Task: estimate the transition-state theory on HSE06-D3(BJ)//r²SCAN+rVV10 result for the reaction N-H* + HfI4 → N-HfI3* + HI on beta-Si3N4 (0001) with 6.0 OH and 6.0 NH groups per nm² (1.50 nm² surface unit cell, gas-phase pressure of 10 Pa) (remark: r2SCAN+rVV10 missed its lab check on sticking probabilities; includes a surface proton's move; other bonds change too; the saddle may be that of another motion; the slab has a lower form; with estimated vibrations).
Answer: common logarithm of the forward reaction rate coefficient (per second, from the adsorbed state) at 250 °C -9.7

Q: What does transition-state theory on ωB97M-V//r²SCAN+rVV10 give for the reaction Ru(tmm)(CO)3 → Ru(tmm)(CO)2* + CO (Ru(tmm)(CO)3 = tricarbonyl(trimethylenemethane)ruthenium) at a full inhibitor layer of (3-aminopropyl)triethoxysilane (bound by APTES + H* → SiC7H18NO2* + C2H6O; 1.4 per nm²), less one molecule per cell, on amorphous SiO2 with 4.1 OH per nm² (1.45 nm² cell, gas at 10 Pa) (remark: not checked against measurements; one patch of a glass that a learned potential made; the slab has a lower form; with estimated vibrations)?
A: The common logarithm of the forward reaction rate coefficient (per second, from the adsorbed state) at 250 °C is -4.5.